Computed values

CCSD(T)//ωB97X-D3(BJ) predicts that dissociative electron capture by gaseous RuO₃F to give RuO₂F + O⁻ (remark: not checked against measurements; some of this molecule's thresholds have a large triples correction) has a thermochemical threshold energy at 0 K of 1.82 eV.
B2GP-PLYP-D3(BJ)//ωB97X-D3(BJ) gives the gas-phase dissociative ionization e⁻ + AlO(OH) → Al(OH)⁺ + O + 2 e⁻ (remark: not checked against measurements) a thermochemical threshold energy at 0 K of 13.25 eV.
PBE0-D3(BJ)//ωB97X-D3(BJ) gives the gas-phase dissociative electron attachment e⁻ + Y(OMe) → Y + OCH3⁻ (remark: not checked against measurements; an atom's spin-orbit lowering may be too small) a thermochemical threshold energy at 0 K of 3.56 eV.
B2GP-PLYP-D3(BJ)//ωB97X-D3(BJ) predicts that the gas-phase dissociative ionization e⁻ + Ta(NtBu)(NH2) → Ta(NH2) + NtBu⁺ (rearranged) + 2 e⁻ (remark: not checked against measurements; spin-contaminated) has a thermochemical threshold energy at 0 K of 12.16 eV.